Relaxed structures from a DFT study of an adlayer of atomic Ir on Ir(100)

They can include metastable forms and reference structures, such as a clean host or a free molecule. Learned potentials proposed many of the starting structures, and made any amorphous part.

A slab (Ir81), relaxed in rev-vdW-DF2 with the first 48 atoms held:
81
Lattice="10.9144 0 0 0 10.9144 0 0 0 22.5" pbc="T T F"
Ir 0 0 6
Ir 2.729 0 6
Ir 5.457 0 6
Ir 8.186 0 6
Ir 0 2.729 6
Ir 2.729 2.729 6
Ir 5.457 2.729 6
Ir 8.186 2.729 6
Ir 0 5.457 6
Ir 2.729 5.457 6
Ir 5.457 5.457 6
Ir 8.186 5.457 6
Ir 0 8.186 6
Ir 2.729 8.186 6
Ir 5.457 8.186 6
Ir 8.186 8.186 6
Ir 1.364 1.364 7.929
Ir 4.093 1.364 7.929
Ir 6.822 1.364 7.929
Ir 9.55 1.364 7.929
Ir 1.364 4.093 7.929
Ir 4.093 4.093 7.929
Ir 6.822 4.093 7.929
Ir 9.55 4.093 7.929
Ir 1.364 6.822 7.929
Ir 4.093 6.822 7.929
Ir 6.822 6.822 7.929
Ir 9.55 6.822 7.929
Ir 1.364 9.55 7.929
Ir 4.093 9.55 7.929
Ir 6.822 9.55 7.929
Ir 9.55 9.55 7.929
Ir 0 0 9.859
Ir 2.729 0 9.859
Ir 5.457 0 9.859
Ir 8.186 0 9.859
Ir 0 2.729 9.859
Ir 2.729 2.729 9.859
Ir 5.457 2.729 9.859
Ir 8.186 2.729 9.859
Ir 0 5.457 9.859
Ir 2.729 5.457 9.859
Ir 5.457 5.457 9.859
Ir 8.186 5.457 9.859
Ir 0 8.186 9.859
Ir 2.729 8.186 9.859
Ir 5.457 8.186 9.859
Ir 8.186 8.186 9.859
Ir 1.363 1.365 11.818
Ir 4.095 1.365 11.81
Ir 6.821 1.365 11.816
Ir 9.547 1.365 11.81
Ir 1.364 4.09 11.822
Ir 4.088 4.098 11.821
Ir 6.821 4.091 11.81
Ir 9.554 4.097 11.821
Ir 1.364 6.822 11.817
Ir 4.095 6.822 11.822
Ir 6.821 6.822 11.819
Ir 9.546 6.822 11.82
Ir 4.088 9.547 11.822
Ir 9.553 9.547 11.822
Ir 1.364 9.555 11.82
Ir 6.821 9.553 11.81
Ir 2.736 0.005 13.637
Ir 5.461 0.003 13.638
Ir 8.183 0.003 13.638
Ir 10.908 0.005 13.637
Ir 2.737 2.723 13.637
Ir 5.461 2.725 13.638
Ir 8.183 2.724 13.638
Ir 10.908 2.723 13.637
Ir 5.463 5.449 13.638
Ir 8.181 5.449 13.637
Ir 5.462 8.193 13.637
Ir 8.181 8.193 13.637
Ir 2.753 5.433 13.705
Ir 10.89 5.434 13.705
Ir 2.752 8.21 13.705
Ir 10.891 8.21 13.706
Ir 1.363 6.823 15.323

A slab (Ir83), relaxed in rev-vdW-DF2 with the first 48 atoms held:
83
Lattice="10.9144 0 0 0 10.9144 0 0 0 22.5" pbc="T T F"
Ir 0 0 6
Ir 2.729 0 6
Ir 5.457 0 6
Ir 8.186 0 6
Ir 0 2.729 6
Ir 2.729 2.729 6
Ir 5.457 2.729 6
Ir 8.186 2.729 6
Ir 0 5.457 6
Ir 2.729 5.457 6
Ir 5.457 5.457 6
Ir 8.186 5.457 6
Ir 0 8.186 6
Ir 2.729 8.186 6
Ir 5.457 8.186 6
Ir 8.186 8.186 6
Ir 1.364 1.364 7.929
Ir 4.093 1.364 7.929
Ir 6.822 1.364 7.929
Ir 9.55 1.364 7.929
Ir 1.364 4.093 7.929
Ir 4.093 4.093 7.929
Ir 6.822 4.093 7.929
Ir 9.55 4.093 7.929
Ir 1.364 6.822 7.929
Ir 4.093 6.822 7.929
Ir 6.822 6.822 7.929
Ir 9.55 6.822 7.929
Ir 1.364 9.55 7.929
Ir 4.093 9.55 7.929
Ir 6.822 9.55 7.929
Ir 9.55 9.55 7.929
Ir 0 0 9.859
Ir 2.729 0 9.859
Ir 5.457 0 9.859
Ir 8.186 0 9.859
Ir 0 2.729 9.859
Ir 2.729 2.729 9.859
Ir 5.457 2.729 9.859
Ir 8.186 2.729 9.859
Ir 0 5.457 9.859
Ir 2.729 5.457 9.859
Ir 5.457 5.457 9.859
Ir 8.186 5.457 9.859
Ir 0 8.186 9.859
Ir 2.729 8.186 9.859
Ir 5.457 8.186 9.859
Ir 8.186 8.186 9.859
Ir 1.364 1.364 11.81
Ir 4.094 1.36 11.814
Ir 6.821 1.359 11.803
Ir 9.548 1.36 11.813
Ir 1.364 4.093 11.82
Ir 4.091 4.093 11.816
Ir 6.821 4.093 11.795
Ir 9.55 4.093 11.815
Ir 1.364 6.822 11.81
Ir 4.094 6.826 11.814
Ir 6.821 6.827 11.803
Ir 9.548 6.826 11.813
Ir 4.083 9.55 11.823
Ir 1.363 9.55 11.838
Ir 6.821 9.55 11.799
Ir 9.559 9.55 11.824
Ir 5.474 2.723 13.623
Ir 8.169 2.723 13.622
Ir 5.474 5.462 13.623
Ir 8.169 5.463 13.622
Ir 5.468 8.196 13.635
Ir 8.175 8.197 13.634
Ir 5.468 10.904 13.635
Ir 8.175 10.903 13.635
Ir 2.844 2.719 13.75
Ir 2.743 8.191 13.697
Ir 10.899 8.19 13.699
Ir 2.744 10.909 13.699
Ir 10.9 10.91 13.697
Ir 10.796 2.719 13.751
Ir 2.845 5.466 13.751
Ir 10.796 5.467 13.75
Ir 1.362 1.462 15.369
Ir 1.363 4.093 15.352
Ir 1.363 6.723 15.369

A slab (Ir83), relaxed in rev-vdW-DF2 with the first 48 atoms held:
83
Lattice="10.9144 0 0 0 10.9144 0 0 0 22.5" pbc="T T F"
Ir 0 0 6
Ir 2.729 0 6
Ir 5.457 0 6
Ir 8.186 0 6
Ir 0 2.729 6
Ir 2.729 2.729 6
Ir 5.457 2.729 6
Ir 8.186 2.729 6
Ir 0 5.457 6
Ir 2.729 5.457 6
Ir 5.457 5.457 6
Ir 8.186 5.457 6
Ir 0 8.186 6
Ir 2.729 8.186 6
Ir 5.457 8.186 6
Ir 8.186 8.186 6
Ir 1.364 1.364 7.929
Ir 4.093 1.364 7.929
Ir 6.822 1.364 7.929
Ir 9.55 1.364 7.929
Ir 1.364 4.093 7.929
Ir 4.093 4.093 7.929
Ir 6.822 4.093 7.929
Ir 9.55 4.093 7.929
Ir 1.364 6.822 7.929
Ir 4.093 6.822 7.929
Ir 6.822 6.822 7.929
Ir 9.55 6.822 7.929
Ir 1.364 9.55 7.929
Ir 4.093 9.55 7.929
Ir 6.822 9.55 7.929
Ir 9.55 9.55 7.929
Ir 0 0 9.859
Ir 2.729 0 9.859
Ir 5.457 0 9.859
Ir 8.186 0 9.859
Ir 0 2.729 9.859
Ir 2.729 2.729 9.859
Ir 5.457 2.729 9.859
Ir 8.186 2.729 9.859
Ir 0 5.457 9.859
Ir 2.729 5.457 9.859
Ir 5.457 5.457 9.859
Ir 8.186 5.457 9.859
Ir 0 8.186 9.859
Ir 2.729 8.186 9.859
Ir 5.457 8.186 9.859
Ir 8.186 8.186 9.859
Ir 1.365 1.364 11.797
Ir 4.094 1.363 11.811
Ir 6.815 1.363 11.811
Ir 9.549 1.365 11.814
Ir 1.363 4.094 11.814
Ir 4.092 4.084 11.818
Ir 6.82 4.091 11.815
Ir 9.559 4.084 11.823
Ir 1.366 6.829 11.811
Ir 4.095 6.821 11.824
Ir 6.819 6.825 11.804
Ir 9.552 6.823 11.815
Ir 1.366 9.55 11.811
Ir 4.094 9.55 11.814
Ir 6.822 9.547 11.824
Ir 9.559 9.551 11.819
Ir 0.016 0.006 13.637
Ir 2.725 0.003 13.634
Ir 5.445 0.004 13.638
Ir 8.186 0.006 13.63
Ir 0.02 2.709 13.64
Ir 2.723 2.713 13.637
Ir 2.724 5.457 13.629
Ir 2.725 8.198 13.638
Ir 5.436 2.701 13.713
Ir 8.198 2.694 13.692
Ir 0.035 5.444 13.692
Ir 8.25 5.393 13.688
Ir 5.367 5.464 13.737
Ir 0.027 8.206 13.714
Ir 5.438 8.205 13.698
Ir 8.179 8.276 13.737
Ir 6.793 4.119 15.365
Ir 6.887 6.756 15.383
Ir 9.524 6.849 15.365

A slab (Ir86), relaxed in rev-vdW-DF2 with the first 48 atoms held:
86
Lattice="10.9144 0 0 0 10.9144 0 0 0 22.5" pbc="T T F"
Ir 0 0 6
Ir 2.729 0 6
Ir 5.457 0 6
Ir 8.186 0 6
Ir 0 2.729 6
Ir 2.729 2.729 6
Ir 5.457 2.729 6
Ir 8.186 2.729 6
Ir 0 5.457 6
Ir 2.729 5.457 6
Ir 5.457 5.457 6
Ir 8.186 5.457 6
Ir 0 8.186 6
Ir 2.729 8.186 6
Ir 5.457 8.186 6
Ir 8.186 8.186 6
Ir 1.364 1.364 7.929
Ir 4.093 1.364 7.929
Ir 6.822 1.364 7.929
Ir 9.55 1.364 7.929
Ir 1.364 4.093 7.929
Ir 4.093 4.093 7.929
Ir 6.822 4.093 7.929
Ir 9.55 4.093 7.929
Ir 1.364 6.822 7.929
Ir 4.093 6.822 7.929
Ir 6.822 6.822 7.929
Ir 9.55 6.822 7.929
Ir 1.364 9.55 7.929
Ir 4.093 9.55 7.929
Ir 6.822 9.55 7.929
Ir 9.55 9.55 7.929
Ir 0 0 9.859
Ir 2.729 0 9.859
Ir 5.457 0 9.859
Ir 8.186 0 9.859
Ir 0 2.729 9.859
Ir 2.729 2.729 9.859
Ir 5.457 2.729 9.859
Ir 8.186 2.729 9.859
Ir 0 5.457 9.859
Ir 2.729 5.457 9.859
Ir 5.457 5.457 9.859
Ir 8.186 5.457 9.859
Ir 0 8.186 9.859
Ir 2.729 8.186 9.859
Ir 5.457 8.186 9.859
Ir 8.186 8.186 9.859
Ir 1.375 1.369 11.807
Ir 4.089 1.371 11.813
Ir 6.822 1.369 11.807
Ir 9.541 1.372 11.797
Ir 1.374 4.096 11.81
Ir 4.091 4.097 11.811
Ir 6.821 4.093 11.803
Ir 9.543 4.097 11.816
Ir 1.374 6.823 11.81
Ir 4.092 6.82 11.811
Ir 6.822 6.824 11.803
Ir 9.542 6.823 11.816
Ir 1.375 9.55 11.807
Ir 4.089 9.546 11.813
Ir 6.822 9.547 11.807
Ir 9.541 9.546 11.797
Ir -0.001 0 13.623
Ir 5.455 -0.001 13.629
Ir 5.463 2.731 13.634
Ir 5.467 5.457 13.628
Ir 8.164 5.458 13.635
Ir 5.462 8.183 13.633
Ir 2.793 0.002 13.746
Ir 8.085 0.002 13.749
Ir 8.165 2.73 13.712
Ir 10.873 2.776 13.699
Ir 10.871 8.14 13.699
Ir 8.165 8.188 13.711
Ir 2.801 2.719 13.77
Ir 2.831 5.458 13.772
Ir 10.846 5.459 13.751
Ir 2.802 8.199 13.77
Ir 9.565 1.32 15.423
Ir 1.315 1.381 15.444
Ir 1.375 4.112 15.41
Ir 1.375 6.805 15.409
Ir 1.314 9.532 15.444
Ir 9.563 9.595 15.422

A slab (Ir86), relaxed in rev-vdW-DF2 with the first 48 atoms held:
86
Lattice="10.9144 0 0 0 10.9144 0 0 0 22.5" pbc="T T F"
Ir 0 0 6
Ir 2.729 0 6
Ir 5.457 0 6
Ir 8.186 0 6
Ir 0 2.729 6
Ir 2.729 2.729 6
Ir 5.457 2.729 6
Ir 8.186 2.729 6
Ir 0 5.457 6
Ir 2.729 5.457 6
Ir 5.457 5.457 6
Ir 8.186 5.457 6
Ir 0 8.186 6
Ir 2.729 8.186 6
Ir 5.457 8.186 6
Ir 8.186 8.186 6
Ir 1.364 1.364 7.929
Ir 4.093 1.364 7.929
Ir 6.822 1.364 7.929
Ir 9.55 1.364 7.929
Ir 1.364 4.093 7.929
Ir 4.093 4.093 7.929
Ir 6.822 4.093 7.929
Ir 9.55 4.093 7.929
Ir 1.364 6.822 7.929
Ir 4.093 6.822 7.929
Ir 6.822 6.822 7.929
Ir 9.55 6.822 7.929
Ir 1.364 9.55 7.929
Ir 4.093 9.55 7.929
Ir 6.822 9.55 7.929
Ir 9.55 9.55 7.929
Ir 0 0 9.859
Ir 2.729 0 9.859
Ir 5.457 0 9.859
Ir 8.186 0 9.859
Ir 0 2.729 9.859
Ir 2.729 2.729 9.859
Ir 5.457 2.729 9.859
Ir 8.186 2.729 9.859
Ir 0 5.457 9.859
Ir 2.729 5.457 9.859
Ir 5.457 5.457 9.859
Ir 8.186 5.457 9.859
Ir 0 8.186 9.859
Ir 2.729 8.186 9.859
Ir 5.457 8.186 9.859
Ir 8.186 8.186 9.859
Ir 1.362 1.361 11.811
Ir 4.094 1.36 11.812
Ir 6.817 1.364 11.815
Ir 9.552 1.364 11.814
Ir 1.368 4.093 11.793
Ir 4.088 4.093 11.791
Ir 6.817 4.093 11.779
Ir 9.552 4.093 11.78
Ir 1.362 6.825 11.811
Ir 4.094 6.826 11.811
Ir 6.818 6.822 11.814
Ir 9.553 6.821 11.815
Ir 1.368 9.55 11.805
Ir 4.088 9.55 11.805
Ir 6.816 9.55 11.795
Ir 9.555 9.55 11.795
Ir 2.729 2.74 13.621
Ir 2.729 5.446 13.621
Ir 0.004 0.075 13.75
Ir 8.184 0.052 13.729
Ir 0.028 2.736 13.677
Ir 5.428 2.737 13.674
Ir 8.186 2.661 13.712
Ir 0.028 5.45 13.675
Ir 5.428 5.449 13.676
Ir 8.185 5.524 13.712
Ir 5.452 8.112 13.75
Ir 8.188 8.134 13.729
Ir 2.726 0.086 13.752
Ir 5.448 0.075 13.75
Ir 0.008 8.111 13.75
Ir 2.73 8.1 13.752
Ir 6.878 4.093 15.347
Ir 9.491 4.093 15.346
Ir 9.558 9.55 15.381
Ir 1.369 9.55 15.381
Ir 4.089 9.55 15.381
Ir 6.814 9.551 15.381

A slab (Ir86), relaxed in rev-vdW-DF2 with the first 48 atoms held:
86
Lattice="10.9144 0 0 0 10.9144 0 0 0 22.5" pbc="T T F"
Ir 0 0 6
Ir 2.729 0 6
Ir 5.457 0 6
Ir 8.186 0 6
Ir 0 2.729 6
Ir 2.729 2.729 6
Ir 5.457 2.729 6
Ir 8.186 2.729 6
Ir 0 5.457 6
Ir 2.729 5.457 6
Ir 5.457 5.457 6
Ir 8.186 5.457 6
Ir 0 8.186 6
Ir 2.729 8.186 6
Ir 5.457 8.186 6
Ir 8.186 8.186 6
Ir 1.364 1.364 7.929
Ir 4.093 1.364 7.929
Ir 6.822 1.364 7.929
Ir 9.55 1.364 7.929
Ir 1.364 4.093 7.929
Ir 4.093 4.093 7.929
Ir 6.822 4.093 7.929
Ir 9.55 4.093 7.929
Ir 1.364 6.822 7.929
Ir 4.093 6.822 7.929
Ir 6.822 6.822 7.929
Ir 9.55 6.822 7.929
Ir 1.364 9.55 7.929
Ir 4.093 9.55 7.929
Ir 6.822 9.55 7.929
Ir 9.55 9.55 7.929
Ir 0 0 9.859
Ir 2.729 0 9.859
Ir 5.457 0 9.859
Ir 8.186 0 9.859
Ir 0 2.729 9.859
Ir 2.729 2.729 9.859
Ir 5.457 2.729 9.859
Ir 8.186 2.729 9.859
Ir 0 5.457 9.859
Ir 2.729 5.457 9.859
Ir 5.457 5.457 9.859
Ir 8.186 5.457 9.859
Ir 0 8.186 9.859
Ir 2.729 8.186 9.859
Ir 5.457 8.186 9.859
Ir 8.186 8.186 9.859
Ir 1.361 1.374 11.811
Ir 4.078 1.372 11.792
Ir 6.836 1.372 11.792
Ir 9.553 1.374 11.812
Ir 1.367 4.093 11.826
Ir 4.083 4.093 11.842
Ir 6.831 4.093 11.842
Ir 9.548 4.093 11.825
Ir 1.361 6.812 11.811
Ir 4.078 6.814 11.793
Ir 6.836 6.814 11.793
Ir 9.553 6.812 11.812
Ir 1.366 9.55 11.809
Ir 4.08 9.55 11.802
Ir 6.835 9.55 11.802
Ir 9.548 9.55 11.809
Ir 0 0.006 13.63
Ir 5.458 0.012 13.601
Ir 0 2.737 13.645
Ir 0 5.449 13.645
Ir 0 8.179 13.63
Ir 5.458 8.174 13.601
Ir 2.642 -0.001 13.748
Ir 8.272 0 13.747
Ir 2.717 2.721 13.721
Ir 8.197 2.721 13.722
Ir 5.457 2.763 13.721
Ir 5.458 5.423 13.721
Ir 2.717 5.465 13.722
Ir 8.197 5.464 13.722
Ir 2.642 8.186 13.748
Ir 8.271 8.186 13.747
Ir 4.131 1.287 15.433
Ir 6.783 1.287 15.434
Ir 4.132 6.899 15.434
Ir 6.783 6.899 15.434
Ir 4.113 9.55 15.428
Ir 6.801 9.55 15.429

A slab (Ir86), relaxed in rev-vdW-DF2 with the first 48 atoms held:
86
Lattice="10.9144 0 0 0 10.9144 0 0 0 22.5" pbc="T T F"
Ir 0 0 6
Ir 2.729 0 6
Ir 5.457 0 6
Ir 8.186 0 6
Ir 0 2.729 6
Ir 2.729 2.729 6
Ir 5.457 2.729 6
Ir 8.186 2.729 6
Ir 0 5.457 6
Ir 2.729 5.457 6
Ir 5.457 5.457 6
Ir 8.186 5.457 6
Ir 0 8.186 6
Ir 2.729 8.186 6
Ir 5.457 8.186 6
Ir 8.186 8.186 6
Ir 1.364 1.364 7.929
Ir 4.093 1.364 7.929
Ir 6.822 1.364 7.929
Ir 9.55 1.364 7.929
Ir 1.364 4.093 7.929
Ir 4.093 4.093 7.929
Ir 6.822 4.093 7.929
Ir 9.55 4.093 7.929
Ir 1.364 6.822 7.929
Ir 4.093 6.822 7.929
Ir 6.822 6.822 7.929
Ir 9.55 6.822 7.929
Ir 1.364 9.55 7.929
Ir 4.093 9.55 7.929
Ir 6.822 9.55 7.929
Ir 9.55 9.55 7.929
Ir 0 0 9.859
Ir 2.729 0 9.859
Ir 5.457 0 9.859
Ir 8.186 0 9.859
Ir 0 2.729 9.859
Ir 2.729 2.729 9.859
Ir 5.457 2.729 9.859
Ir 8.186 2.729 9.859
Ir 0 5.457 9.859
Ir 2.729 5.457 9.859
Ir 5.457 5.457 9.859
Ir 8.186 5.457 9.859
Ir 0 8.186 9.859
Ir 2.729 8.186 9.859
Ir 5.457 8.186 9.859
Ir 8.186 8.186 9.859
Ir 1.355 1.365 11.809
Ir 4.089 1.367 11.812
Ir 6.823 1.36 11.795
Ir 9.541 1.367 11.81
Ir 1.373 4.092 11.809
Ir 4.102 4.091 11.81
Ir 6.82 4.098 11.795
Ir 9.554 4.09 11.812
Ir 1.354 6.824 11.802
Ir 4.098 6.817 11.799
Ir 6.822 6.827 11.805
Ir 9.546 6.82 11.819
Ir 1.374 9.548 11.802
Ir 6.821 9.545 11.805
Ir 4.097 9.552 11.819
Ir 9.545 9.555 11.799
Ir 5.472 0.002 13.63
Ir 5.477 2.727 13.627
Ir 8.166 2.73 13.627
Ir 8.171 5.455 13.63
Ir 2.785 0.003 13.738
Ir 8.152 0.01 13.707
Ir 10.872 0.038 13.697
Ir 2.771 5.42 13.697
Ir 5.49 5.448 13.707
Ir 10.857 5.454 13.738
Ir 2.766 8.222 13.703
Ir 5.479 8.195 13.703
Ir 8.163 8.177 13.703
Ir 10.877 8.15 13.703
Ir 2.816 2.721 13.761
Ir 10.827 2.737 13.761
Ir 1.362 1.385 15.407
Ir 1.366 4.072 15.407
Ir 4.095 6.812 15.388
Ir 9.548 9.56 15.388
Ir 1.438 6.806 15.453
Ir 1.29 9.567 15.453

A slab (Ir89), relaxed in rev-vdW-DF2 with the first 48 atoms held:
89
Lattice="10.9144 0 0 0 10.9144 0 0 0 22.5" pbc="T T F"
Ir 0 0 6
Ir 2.729 0 6
Ir 5.457 0 6
Ir 8.186 0 6
Ir 0 2.729 6
Ir 2.729 2.729 6
Ir 5.457 2.729 6
Ir 8.186 2.729 6
Ir 0 5.457 6
Ir 2.729 5.457 6
Ir 5.457 5.457 6
Ir 8.186 5.457 6
Ir 0 8.186 6
Ir 2.729 8.186 6
Ir 5.457 8.186 6
Ir 8.186 8.186 6
Ir 1.364 1.364 7.929
Ir 4.093 1.364 7.929
Ir 6.822 1.364 7.929
Ir 9.55 1.364 7.929
Ir 1.364 4.093 7.929
Ir 4.093 4.093 7.929
Ir 6.822 4.093 7.929
Ir 9.55 4.093 7.929
Ir 1.364 6.822 7.929
Ir 4.093 6.822 7.929
Ir 6.822 6.822 7.929
Ir 9.55 6.822 7.929
Ir 1.364 9.55 7.929
Ir 4.093 9.55 7.929
Ir 6.822 9.55 7.929
Ir 9.55 9.55 7.929
Ir 0 0 9.859
Ir 2.729 0 9.859
Ir 5.457 0 9.859
Ir 8.186 0 9.859
Ir 0 2.729 9.859
Ir 2.729 2.729 9.859
Ir 5.457 2.729 9.859
Ir 8.186 2.729 9.859
Ir 0 5.457 9.859
Ir 2.729 5.457 9.859
Ir 5.457 5.457 9.859
Ir 8.186 5.457 9.859
Ir 0 8.186 9.859
Ir 2.729 8.186 9.859
Ir 5.457 8.186 9.859
Ir 8.186 8.186 9.859
Ir 1.367 1.364 11.821
Ir 4.092 1.364 11.812
Ir 6.817 1.364 11.822
Ir 9.549 1.364 11.831
Ir 1.36 4.09 11.789
Ir 4.092 4.087 11.78
Ir 6.824 4.09 11.789
Ir 9.55 4.084 11.777
Ir 1.368 6.822 11.813
Ir 4.092 6.822 11.814
Ir 6.815 6.821 11.812
Ir 9.549 6.822 11.794
Ir 1.36 9.553 11.789
Ir 4.092 9.556 11.78
Ir 6.824 9.553 11.789
Ir 9.55 9.559 11.777
Ir 2.719 0.045 13.738
Ir 5.463 0.045 13.738
Ir 8.193 0.026 13.732
Ir 10.904 0.027 13.734
Ir 2.722 2.683 13.738
Ir 5.467 2.683 13.738
Ir 8.196 2.702 13.732
Ir 10.906 2.702 13.733
Ir 0.021 5.476 13.695
Ir 2.732 5.496 13.726
Ir 5.45 5.496 13.728
Ir 8.16 5.475 13.694
Ir 2.735 8.147 13.727
Ir 5.453 8.147 13.727
Ir 0.024 8.167 13.696
Ir 8.163 8.168 13.694
Ir 1.381 4.096 15.418
Ir 4.092 4.089 15.4
Ir 6.806 4.096 15.419
Ir 1.381 9.548 15.418
Ir 6.807 9.547 15.419
Ir 4.092 9.554 15.4
Ir 9.55 4.176 15.469
Ir 9.549 6.822 15.452
Ir 9.549 9.467 15.469

A slab (Ir89), relaxed in rev-vdW-DF2 with the first 48 atoms held:
89
Lattice="10.9144 0 0 0 10.9144 0 0 0 22.5" pbc="T T F"
Ir 0 0 6
Ir 2.729 0 6
Ir 5.457 0 6
Ir 8.186 0 6
Ir 0 2.729 6
Ir 2.729 2.729 6
Ir 5.457 2.729 6
Ir 8.186 2.729 6
Ir 0 5.457 6
Ir 2.729 5.457 6
Ir 5.457 5.457 6
Ir 8.186 5.457 6
Ir 0 8.186 6
Ir 2.729 8.186 6
Ir 5.457 8.186 6
Ir 8.186 8.186 6
Ir 1.364 1.364 7.929
Ir 4.093 1.364 7.929
Ir 6.822 1.364 7.929
Ir 9.55 1.364 7.929
Ir 1.364 4.093 7.929
Ir 4.093 4.093 7.929
Ir 6.822 4.093 7.929
Ir 9.55 4.093 7.929
Ir 1.364 6.822 7.929
Ir 4.093 6.822 7.929
Ir 6.822 6.822 7.929
Ir 9.55 6.822 7.929
Ir 1.364 9.55 7.929
Ir 4.093 9.55 7.929
Ir 6.822 9.55 7.929
Ir 9.55 9.55 7.929
Ir 0 0 9.859
Ir 2.729 0 9.859
Ir 5.457 0 9.859
Ir 8.186 0 9.859
Ir 0 2.729 9.859
Ir 2.729 2.729 9.859
Ir 5.457 2.729 9.859
Ir 8.186 2.729 9.859
Ir 0 5.457 9.859
Ir 2.729 5.457 9.859
Ir 5.457 5.457 9.859
Ir 8.186 5.457 9.859
Ir 0 8.186 9.859
Ir 2.729 8.186 9.859
Ir 5.457 8.186 9.859
Ir 8.186 8.186 9.859
Ir 4.09 1.344 11.801
Ir 9.553 1.344 11.801
Ir 1.364 1.357 11.793
Ir 6.821 1.354 11.791
Ir 1.364 4.115 11.802
Ir 4.089 4.109 11.797
Ir 6.821 4.112 11.803
Ir 9.554 4.109 11.797
Ir 1.365 6.821 11.809
Ir 4.101 6.82 11.818
Ir 6.822 6.821 11.82
Ir 9.542 6.82 11.818
Ir 1.364 9.549 11.811
Ir 4.092 9.544 11.809
Ir 6.822 9.544 11.796
Ir 9.551 9.544 11.809
Ir 2.73 2.729 13.648
Ir 10.913 2.729 13.648
Ir 0 8.178 13.636
Ir 2.729 8.179 13.636
Ir 5.457 2.725 13.652
Ir 8.185 2.725 13.652
Ir 5.453 8.181 13.706
Ir 8.19 8.181 13.706
Ir 5.412 10.875 13.737
Ir 8.231 10.875 13.736
Ir 2.732 5.526 13.777
Ir 5.463 5.505 13.773
Ir 8.18 5.505 13.773
Ir 10.912 5.526 13.777
Ir 0.008 10.847 13.768
Ir 2.721 10.847 13.769
Ir 6.822 9.58 15.426
Ir 6.822 1.342 15.487
Ir 1.364 1.398 15.47
Ir 4.069 1.4 15.489
Ir 9.574 1.4 15.488
Ir 6.822 4.026 15.493
Ir 1.364 4.067 15.47
Ir 4.088 4.063 15.473
Ir 9.555 4.063 15.472

A slab (Ir89), relaxed in rev-vdW-DF2 with the first 48 atoms held:
89
Lattice="10.9144 0 0 0 10.9144 0 0 0 22.5" pbc="T T F"
Ir 0 0 6
Ir 2.729 0 6
Ir 5.457 0 6
Ir 8.186 0 6
Ir 0 2.729 6
Ir 2.729 2.729 6
Ir 5.457 2.729 6
Ir 8.186 2.729 6
Ir 0 5.457 6
Ir 2.729 5.457 6
Ir 5.457 5.457 6
Ir 8.186 5.457 6
Ir 0 8.186 6
Ir 2.729 8.186 6
Ir 5.457 8.186 6
Ir 8.186 8.186 6
Ir 1.364 1.364 7.929
Ir 4.093 1.364 7.929
Ir 6.822 1.364 7.929
Ir 9.55 1.364 7.929
Ir 1.364 4.093 7.929
Ir 4.093 4.093 7.929
Ir 6.822 4.093 7.929
Ir 9.55 4.093 7.929
Ir 1.364 6.822 7.929
Ir 4.093 6.822 7.929
Ir 6.822 6.822 7.929
Ir 9.55 6.822 7.929
Ir 1.364 9.55 7.929
Ir 4.093 9.55 7.929
Ir 6.822 9.55 7.929
Ir 9.55 9.55 7.929
Ir 0 0 9.859
Ir 2.729 0 9.859
Ir 5.457 0 9.859
Ir 8.186 0 9.859
Ir 0 2.729 9.859
Ir 2.729 2.729 9.859
Ir 5.457 2.729 9.859
Ir 8.186 2.729 9.859
Ir 0 5.457 9.859
Ir 2.729 5.457 9.859
Ir 5.457 5.457 9.859
Ir 8.186 5.457 9.859
Ir 0 8.186 9.859
Ir 2.729 8.186 9.859
Ir 5.457 8.186 9.859
Ir 8.186 8.186 9.859
Ir 1.364 1.364 11.811
Ir 4.09 1.367 11.809
Ir 6.821 1.364 11.801
Ir 9.553 1.361 11.81
Ir 1.367 4.09 11.81
Ir 4.089 4.089 11.794
Ir 6.823 4.088 11.796
Ir 9.553 4.089 11.814
Ir 1.364 6.822 11.801
Ir 4.087 6.823 11.796
Ir 6.822 6.821 11.809
Ir 9.556 6.82 11.796
Ir 1.362 9.553 11.81
Ir 4.089 9.553 11.814
Ir 6.821 9.555 11.796
Ir 9.554 9.554 11.794
Ir 2.725 0.004 13.638
Ir 0.004 2.724 13.638
Ir 0.007 0.007 13.707
Ir 8.232 0.048 13.72
Ir 2.722 2.721 13.707
Ir 5.411 2.68 13.719
Ir 2.68 5.411 13.719
Ir 8.219 5.424 13.736
Ir 5.467 5.468 13.665
Ir 0.048 8.231 13.718
Ir 5.424 8.219 13.736
Ir 8.176 8.176 13.666
Ir 8.239 2.741 13.761
Ir 10.902 5.405 13.76
Ir 2.741 8.238 13.76
Ir 5.404 10.902 13.76
Ir 6.821 1.364 15.443
Ir 1.364 6.822 15.443
Ir 4.121 4.12 15.464
Ir 6.769 4.057 15.474
Ir 4.056 6.769 15.474
Ir 6.821 6.822 15.504
Ir 9.587 6.874 15.474
Ir 9.523 9.522 15.464
Ir 6.873 9.587 15.474
